First-principles data

Calculations on a neutral Sn vacancy in Ag2SnGeTe4 (Fmm2) (32-atom cell) with PBEsol yield an electronic DOS in a window of about ±0.4 eV centered on the Fermi energy of 0.388 states/eV per atom.
Calculations on the (010) surface plane of double perovskite MgLa2RhO6 (film 11.2 angstroms in thickness) with HSE06 yield a magnetization M of 0.10 μB per atom.
Calculations on P_Se (site 1 of 2) in trigonal NbWS3Se (P3m1) (with 25% phosphorus) with r2SCAN yield an electronic DOS in a window of about ±0.4 eV centered on the Fermi energy of 0.462 states/eV per atom.
Calculations on Cl_O (site 3 of 4) in triclinic Cu3Nb2O8 (P-1) (with 6.25% chlorine) with HSE06 (remark: not the ground state) yield a cell spin magnetic moment of 5 μB and a largest local spin magnetic moment μ_spin of 0.747 μB.
Calculations on As_Se (site 1 of 4) in trigonal W2CrSe4Te2 (P3m1) (1 out of 16) with SCAN (remark: doubtful: the moment doesn't fit the electron count, so bands are partly filled on this k-mesh) yield a cell spin magnetic moment of 10.62 μB and a largest local spin magnetic moment μ_spin of 3.136 μB.
With r2SCAN, we obtain for P_i (q = 0) in cubic PdPS (palladium phosphide sulfide) (P213) (24-atom cell, μ_i = μ_i(pure element)) an E_f of 2.62 eV.
With HSE06, we obtain for orthorhombic Zn8N4HF3 (C222) a density of 6.007 g/cm³, an average nearest-neighbor distance of 2.086 Å, a lattice parameter along the a axis of 5.821 Å, a b of 10.39 Å, a unit-cell edge length c of 5.822 Å and a mean bond length at the F site for 4-fold coordination of 2.137 Å.
With HISS+SOC, we obtain for the (010) surface plane of orthorhombic Pb4SnS4Se (Imm2) (film 8.9 angstroms in thickness) a calculated min. direct gap of 1.083 eV.